Formula  Space group  System  Theory  Remark  Result
the transition state of the gas-phase ligand exchange AlF3 + SiH2Cl2 → AlHF2 + SiHCl2F  -  singlet path  ωB97X-D3(BJ)  -  unsigned imaginary frequency νi 82 cm-1; internuclear distance R(Al–Si) of the additional bond between the two reactant fragments 2.71 Å; Mayer bond index of the additional Al–Si bond joining the two reactants 0.19; sum of Hirshfeld charges on the atoms of the first reactant -0.05 e
O vacancy with 2 neighboring O replaced by 2 N, near the a-HfO₂/a-In₂O₃ interface  -  at a depth of 0.0 Å in amorphous HfO₂ from interface 1  HISS  one site in one model; the defect moves or rebonds away from this site; includes a wider rearrangement of the stack; an unsure charge correction; the same calculation in HSE06 missed its lab check  Et − Ev (+4/+3), a-In₂O₃ 2.10 eV
Si(111), with one H on each top Si atom  -  band of the C-H stretch of CH2 bonded to C and N (the lower in wavenumber of 2 such; 3 modes per cell) at the reacting site after the step Si-H* + Hf(NEtMe)4 → Si-Hf(NEtMe)3* + HNEtMe, 1.2 nm² cell  rev-vdW-DF2  the product may have lower forms  harmonic band position averaged over modes with intensities as weights 2863 cm-1
bare platinum(111)  -  reaction AcOH → C2H3O2* + H* (by C-H scission; AcOH = acetic acid), in-plane cell area 1.07 nm²  r2SCAN+rVV10  this method missed its lab check on barriers; its electronic state is in doubt  transition-state energy relative to the adsorbed state 1.03 eV; energy of the transition state with respect to the separated reactants 0.16 eV
shorted capacitor of polar (Pca21) Hf0.5Zr0.5O2 (001) on Ti-ended TiN(111) and under W(110)  -  8 cation planes thick, ordered alloy, rock-salt TiN and bcc W strained to fit the film, abrupt single-domain model, polarization counted from cubic fluorite, at the top electrode  LDA on r2SCAN+rVV10 geometries  the same calculation in r2SCAN+rVV10 missed its lab check; includes any change in the interface's bonding  change in the interfacial barrier EC − EF on ferroelectric switching (P away from minus toward the electrode) -0.48 eV
amorphous Al₂O₃ with 7.2×10¹⁴ OH/cm²  -  reaction O-H* + Ru(EtCp)(dmpd) → O-Ru(dmpd)* + EtCpH (Ru(EtCp)(dmpd) = (2,4-dimethylpentadienyl)(ethylcyclopentadienyl)ruthenium), at a gas pressure of 10 Pa, in a 1.11 nm² simulation cell  transition-state theory on r2SCAN+rVV10  this method missed its lab check on sticking probabilities; crowded by its periodic images; one patch of a glass that a learned potential made; the slab has a lower form; with estimated vibrations  log10(net TOF / s⁻¹) at 150 °C, without competing reactions -17.9; log10(net TOF / s⁻¹) at 250 °C, without competing reactions -14.4; log10(net TOF / s⁻¹) at 350 °C, without competing reactions -12.1; log10(net TOF / s⁻¹) at 450 °C, without competing reactions -10.4
calcium–lutetium neutral-atom pair in isolation  -  sign convention: + for a positive Lu end, state: lowest found  scalar-relativistic r2SCAN  -  dipole moment at a separation of 0.3 Å -0.69 D; dipole moment at a separation of 0.35 Å -2.22 D; dipole moment at a separation of 0.4 Å -0.18 D; dipole moment at a separation of 0.45 Å -1.12 D; dipole moment at a separation of 0.5 Å -1.34 D; dipole moment at a separation of 0.6 Å -0.63 D
bare TiN(100) slab  -  bis(ethylcyclopentadienyl)ruthenium adsorbed on a full inhibitor layer of pyridine (bound by pyridine → C5H4N* + ½ H2; 4.5 per nm²), less one molecule per cell,, in-plane cell area 1.78 nm²  rev-vdW-DF2//r2SCAN+rVV10  not checked against measurements; its electronic state is in doubt  molecular ΔE_ads (negative for binding) -0.57 eV
4H-SiC  P63mc  vacancy of C next to a vacancy of C, 4H polytype, charge +1, spin 1/2, on the hexagonal site of C and the quasi-cubic site of C, about Cs symmetry, nucleus: Si with 3 C at 1.87 to 1.91 Å and 1 Si at 2.62 Å, with the most spin, mean of 2 alike  HSE06  the isotropic part lacks core polarization  weakest principal silicon-29 hyperfine coupling -191 MHz; ²⁹Si A-tensor principal component of second-largest magnitude -193 MHz; largest-magnitude principal value of the ²⁹Si hyperfine tensor -284 MHz
a-InGaZnO₄  -  O atom (bonded to 2 In and 1 Ga; 3.97 Å from the defect) at interstitial H (charge +1; as a hydroxyl; nearest metals In at 2.5 Å, In at 2.7 Å, Ga at 2.7 Å, Ga at 2.9 Å and In at 3.1 Å)  r2SCAN  such values missed their lab check; a learned potential made the glass  C_Q(¹⁷O) 5.32 MHz; quadrupolar asymmetry 0.20
monoclinic ordered Hf₀.₅Zr₀.₅O₂  Pc, no. 7  Cu(Hf), polar orthorhombic phase, Hf and Zr in alternate (001) planes, charge -2, spin 1/2, about C1 symmetry, nucleus: Hf with 7 O at 2.04 to 2.30 Å, 3.65 Å from the atom with the most spin  HSE06  -  N↑ − N↓ in the atom's Voronoi cell 0.001 electrons; d-projected spin magnetization within the atom's PAW sphere 0.001 electrons
EI fragmentation pathway TiO + e⁻ → Ti⁺ + O + 2e⁻ (gas phase)  -  -  CCSD(T)//ωB97X-D3(BJ)  not checked against measurements; a large triples correction  thermodynamic threshold energy at 0 K 13.90 eV
amorphous phase of In-Ga-Zn-O with 2:1:2 cation stoichiometry  -  In atom (bonded to 5 O; 3.38 Å from the defect) at interstitial H (charge -1; as H on metal; nearest metals In at 1.8 Å, Zn at 1.8 Å, In at 3.0 Å, Zn at 3.1 Å and Zn at 3.2 Å)  LAK on r2SCAN geometries  such values missed their lab check, which had only other elements; a learned potential made the glass; usually not the lowest form at this charge  C_Q(¹¹⁵In) -174 MHz
an isolated pair of neutral In and Te atoms  -  lowest electronic state found, relative to the separate atoms  scalar-relativistic CCSD(T)  not checked against measurements  potential energy of interaction with the atoms 1.5 Å apart 33.09 eV; potential energy of interaction with the atoms 1.6 Å apart 21.33 eV; potential energy of interaction with the atoms 1.8 Å apart 7.906 eV; potential energy of interaction with the atoms 2 Å apart 1.625 eV; potential energy of interaction with the atoms 2.2 Å apart -1.172 eV; potential energy of interaction with the atoms 2.4 Å apart -2.235 eV
zinc–antimony neutral-atom pair in isolation  -  lowest electronic state found, relative to the separated-atom limit  scalar-relativistic PBE0  not checked against measurements  potential energy of interaction with the atoms 2.2 Å apart 0.500 eV; potential energy of interaction with the atoms 2.4 Å apart 0.026 eV; potential energy of interaction with the atoms 2.6 Å apart -0.240 eV
dissociation of adsorbed CH₃C into CH₂C* and H* on Al-terminated RuAl(100)  -  -  rev-vdW-DF2  this method missed its lab check  Ea from the adsorbed reactant 0.70 eV